Calculated properties

two-step thermal ALD cycle (ZrI4 / Al(CH3)3) depositing ZrAl3 on Al-terminated D0₂₃-ZrAl3(110) (doses: 10 Pa for 2 s then 100 Pa for 10 s, with 5 s purges) was studied in a mean-field microkinetic model on RPBE//rev-vdW-DF2 (worse than guessing on published processes) (remark: this model missed its lab check; saturation is unsure, as dense layers rebuild the surface; no growth of ZrAl3; that may be false, as this functional puts deposition too far uphill), where its net Al growth per cycle (100 °C) equals 0.00 atoms/nm² and its net Zr growth per cycle (100 °C) equals 0.00 atoms/nm².
thermal ALD of CuAl2 on Al/Cu-terminated θ-CuAl2(101) from Cu(P(CH3)3)Cp, then Al(CH3)3 (doses: 10 Pa for 2 s then 100 Pa for 10 s, with 5 s purges) was studied in a mean-field microkinetic model on RPBE//rev-vdW-DF2 (worse than guessing on published processes) (remark: this model missed its lab check; the precursor already loosens a ligand as it lands; the model has no sink for the precursor's carbon, so any that stays limits growth; saturation is unsure, as dense layers rebuild the surface; self-limited growth, off the film's composition, with solid C favoured), where its net Al growth per cycle (200 °C) equals 0.00 atoms/nm² and its net Cu growth per cycle (200 °C) equals 0.45 atoms/nm².